{"formula": "ZnBeS2", "sg": "P-4m2", "xc": "DFT (r2SCAN)", "average energy of the polar longitudinal-optic modes [meV]": 55}
{"formula": "Cu2ZnO4", "sg": "I41/amd, #141", "xc": "DFT (r2SCAN)", "average energy of the polar longitudinal-optic modes [meV]": 49}
{"formula": "LaYCu2O2Se2", "sg": "P4mm, #99", "xc": "DFT (r2SCAN)", "average energy of the polar longitudinal-optic modes [meV]": 36}
{"formula": "SnS", "sg": "Cmc21", "xc": "r²SCAN+rVV10 and r²SCAN", "average energy of the polar longitudinal-optic modes [meV]": 31}